Calculated properties

Calculations on the (0 0 1) surface of B1 GeC (6.5 Å film) with PET-OMat-S (machine-learned potential) yield a surface energy of 0.73 J/m^2.
Calculations on the (001) surface of In2PAs [P213] (3.7 Å film) with PET-OMat-S (machine-learned potential) yield a surface energy of 0.26 J/m^2.
Calculations on the (1 1 0) surface of Co2ZnSn [P4/mmm, no. 123] (6.4 Å film) with GGA-PBEsol yield a surface energy of 1.30 J/m^2.
Calculations on the (101) surface of LaMn2Si2 [I4/mmm] (11.3 Å film) with GGA-PBE yield a surface energy of 1.66 J/m^2.
With SevenNet-0 (machine-learned potential), we obtain for the (1 0 1) surface of CuO [P42/mmc, no. 131] (7.7 Å film) a surface energy of 0.60 J/m^2.
With GGA-PBE, we obtain for the (11-20) surface of WSiC2 [R3m, no. 160] (6.2 Å film) a surface energy of 1.93 J/m^2.
With PET-OMat-S (machine-learned potential), we obtain for the (11-20) surface of CoPd [R-3m, no. 166] (9.2 Å film) a surface energy of 1.68 J/m^2.
With PET-MAD-S 1.6+D3(BJ) (machine-learned potential), we obtain for the (1 0 0) surface of ordered AlSe0.5S0.5 [Pmn21, no. 31] (5.6 Å film) a surface energy of 0.84 J/m^2.
With LDA, we obtain for the (11-20) surface of InAlPAs [R3m] (4.1 Å film) (remark: doubtful: it includes the strain energy of another functional's geometry) a surface energy of 0.67 J/m^2.
Calculations on the (0 1 0) surface of BaAg2SnS4 [I222, no. 23] (3.6 Å film) with r²SCAN+rVV10 (remark: doubtful: it includes the strain energy of another functional's geometry) yield a surface energy of 0.40 J/m^2.
With optB86b-vdW, we obtain for the (001) surface of Ta3Ge4Si2 [C2] (20.0 Å film) (remark: doubtful: it includes the strain energy of another functional's geometry) a surface energy of 2.29 J/m^2.
Calculations on the (1 0 1) surface of Zr2Si [I4/mcm, no. 140] (6.2 Å film) with GGA-PBEsol yield a surface energy of 2.19 J/m^2.
Calculations on the (1 1 0) surface of ordered Zr0.5Hf0.5N [P4/mmm, no. 123] (6.8 Å film) with PET-OMAD-S (machine-learned potential) yield a surface energy of 1.41 J/m^2.
Measurements on Y2O3 (cubic, Ia-3) find a mean surface energy of 1.66 J/m² (surface enthalpy). With GGA-PBE, we obtain for the (0001) surface of hexagonal Y2O3 [P-3m1, no. 164] (5.9 Å film) a surface energy of 0.71 J/m^2.
Calculations on the (11-20) surface of CoAuIn2Al2 [R-3m, no. 166] (4.2 Å film) with r²SCAN yield a surface energy of 1.05 J/m^2.
Calculations on the (10-10) surface of CoCu [P-3m1] (6.5 Å film) with MACE-MPA-0 (machine-learned potential) yield a surface energy of 1.78 J/m^2.
With GGA-PBE, we obtain for the (0 0 1) surface of WMo2Ge4Si2 [C2/m, no. 12] (6.2 Å film) (remark: doubtful: it includes the strain energy of another functional's geometry) a surface energy of 1.39 J/m^2.
Calculations on the (1 1 0) surface of CsCl-type YCu (12.3 Å film) with MACE-MPA-0 (machine-learned potential) yield a surface energy of 0.98 J/m^2.
With MACE-MPA-0 (machine-learned potential), we obtain for the (11-20) surface of MnZn4Se5 [R3m, no. 160] (8.2 Å film) a surface energy of 0.34 J/m^2.
Calculations on the (0 1 0) surface of ordered Sn0.2Ge0.8Se0.4Te0.6 [Cm, no. 8] (4.1 Å film) with GGA-PBE (remark: doubtful: it includes the strain energy of another functional's geometry) yield a surface energy of 0.14 J/m^2.
With PET-OMat-S (machine-learned potential), we obtain for the (0 1 0) surface of LiBO2 [P21/c, no. 14] (10.9 Å film) a surface energy of 0.58 J/m^2.
Calculations on the (10-10) surface of wurtzite MgTe (11.9 Å film) with PET-OMat-S (machine-learned potential) yield a surface energy of 0.28 J/m^2.
With PET-OMat-S (machine-learned potential), we obtain for the (0 1 0) surface of CoFe [Cmmm, no. 65] (16.2 Å film) a surface energy of 2.30 J/m^2.
Calculations on the (11-20) surface of CsCd4P3 [R-3m, no. 166] (4.3 Å film) with PBE+D3(BJ) (remark: doubtful: it includes the strain energy of another functional's geometry) yield a surface energy of 0.61 J/m^2.
With GGA-PBE, we obtain for the (1 0 0) surface of TiSiO4 [Cmmm, no. 65] (6.2 Å film) (remark: doubtful: it includes the strain energy of another functional's geometry) a surface energy of 0.35 J/m^2.
With r²SCAN+D3(BJ), we obtain for the (100) surface of AlCu [C2/m] (3.8 Å film) (remark: doubtful: it includes the strain energy of another functional's geometry) a surface energy of 1.71 J/m^2.
Calculations on the (1 1 0) surface of purple plague (AuAl2) [Fm-3m, no. 225] (6.4 Å film) with SevenNet-l3i5 (machine-learned potential) yield a surface energy of 1.01 J/m^2.
With PET-OMAD-S (machine-learned potential), we obtain for the (0 0 1) surface of Ta2NbC3 [I4/mmm, no. 139] (6.7 Å film) a surface energy of 1.63 J/m^2.
Calculations on the (0 1 0) surface of Fe2CoPt [Immm, no. 71] (4.3 Å film) with PET-OMat-S (machine-learned potential) yield a surface energy of 1.87 J/m^2.
With MACE-MPA-0 (machine-learned potential), we obtain for the (0 1 0) surface of ordered Al0.75In0.25N [Cm, no. 8] (6.4 Å film) a surface energy of 1.66 J/m^2.
Calculations on the (1 0 0) surface of ordered Mg0.6Zn0.4O [C2/m, no. 12] (17.3 Å film) with SevenNet-0 (machine-learned potential) yield a surface energy of 2.22 J/m^2.
Calculations on the (0 1 0) surface of Nb2WMo2 [Fmm2, no. 42] (9.1 Å film) with MACE-MPA-0 (machine-learned potential) yield a surface energy of 2.59 J/m^2.